DFT results

formula & space group & case & theory & remark & result \\
\hline
Sb2Al3N5 & I-4m2 & at 3 GPa & DFT-HSE06 & - & volume 12.6 Å³ per atom \\
Ti2C & R-3m & - & rMS-RPBEl & doubtful: it includes the strain energy of another functional's geometry & energy relative to the Fd-3m structure 11.41 meV/atom \\